Calculated properties

Sc₄AsS₂ [P2₁/m], Ge on the As site (GeAs), 1-in-4 replacement; LDA (remark: doubtful: it includes the strain energy of another functional's geometry); substitutional energy 1.00 eV
Ti3Nb2Ru5 [P2/m]; PET-OMAD-S (machine-learned potential); formation energy per atom -0.52 eV/atom
cesium vanadium molybdenum oxide (CsVMo₂O₈) [P3̄], Nb on the Mo site (Nb_{Mo}), 1-in-6 replacement; r2SCAN0; calculated electronic gap between occupied and empty levels 0.974 eV; net spin magnetisation per cell 5 μB
T′-lanthanum cuprate [I4/mmm], Ca on the Cu site (CaCu), 1-in-5 replacement; r²SCAN; substitutional energy -4.20 eV
orthorhombic lanthanum titanium trioxide [Pnma], Br on the O site (BrO) (4-fold site), 1-in-24 replacement; r²SCAN; DOS near EF (about ±0.4 eV) 0.499 states/eV per atom
Sr2Bi2O2Se3 [C2/m], (010) surface, 6.1 Å film; PBEsol; workfunction 3.69 eV
Hf2ZrNbN4 [P-6m2]; r2SCAN+SOC (remark: doubtful: it includes the strain energy of another functional's geometry); formation energy per atom -1.70 eV/atom
ScRuAl₅ intermetallic [P4/mmm]; LDA; DOS near EF (about ±0.4 eV) 0.376 states/eV per atom